First-principles data

According to HSE06 hybrid DFT, a substitutional selenium atom next to interstitial chlorine in diamond cubic Si in No. 227 (charge 0, spin 1/2, about Cs symmetry, nucleus: Si with 1 Cl at 2.06 Å and 3 Si at 2.32 to 2.33 Å, 4.76 Å from the atom with the most spin) (remark: probably depends on the cell's size; sensitive to the k-mesh; the isotropic part lacks core polarization) has a ²⁹Si isotropic hyperfine coupling constant of -18.0 MHz and an anisotropic part b of the silicon-29 hyperfine interaction (where A∥ = a + 2b) of -1.13 MHz.
At the HSE06 hybrid DFT level, carbon substituting for silicon next to zirconium substituting for silicon in low quartz (SiO2) (charge -1, spin 1/2, about C1 symmetry, nucleus: Si with 4 O at 1.61 to 1.63 Å, 2.57 Å from the atom with the most spin) (remark: a lower, rearranged state exists; the isotropic part lacks core polarization) shows a ²⁹Si isotropic hyperfine coupling constant of -6.99 MHz and an anisotropic part b of the silicon-29 hyperfine interaction (where A∥ = a + 2b) of -1.38 MHz.
At the DD-PBE0 on HSE06 geometries level, B on C's site next to B on C's site in 3C-SiC in F-43m (3C polytype, charge +1, spin 1/2, about Cs symmetry, nucleus: Si with 3 C at 1.86 to 1.90 Å and 1 B at 2.14 Å, 2.14 Å from the atom with the most spin, mean of 2 alike) (remark: probably depends on the cell's size; the isotropic part lacks core polarization) shows a ²⁹Si isotropic hyperfine coupling constant of -2.64 MHz and an anisotropic part b of the silicon-29 hyperfine interaction (where A∥ = a + 2b) of -4.72 MHz.
According to PBEsol on HSE06 geometries, interstitial Ir in beta-Si3N4 in P63/m (charge 0, spin 1/2, about C1 symmetry, nucleus: Si with 4 N at 1.72 to 1.77 Å, 2.69 Å from the atom with the most spin) (remark: the isotropic part lacks core polarization) has a ²⁹Si isotropic hyperfine coupling constant of 1.26 MHz and an anisotropic part b of the silicon-29 hyperfine interaction (where A∥ = a + 2b) of -0.37 MHz.